Calculated properties

LAK on r²SCAN geometries run on amorphous InGaZnO4 of low density (5.24 g/cm³), O atom (bonded to 4 In; 3.98 Å from the defect) at an O vacancy holding one H (charge -1; as H on metal; the missing O was bonded to 2 In and 2 Zn; nearest metals In at 1.7 Å, Zn at 1.8 Å, In at 2.1 Å, Zn at 2.3 Å and Ga at 3.4 Å) (remark: such values missed their lab check; a learned potential made the glass; it may ionize in a larger cell; metals trap two of the electrons, and in HSE06 such forms are almost never as stable as charge +1) finished: quadrupole coupling C_Q of ¹⁷O = -2.17 MHz